compound & symmetry & case & functional & remark & lower limit of the stable charge states [e] \\
\hline
InAlP2 & P-4m2, #115 & Sn_P center & r²SCAN with HSE06 band edges & this method missed its lab check & -1 \\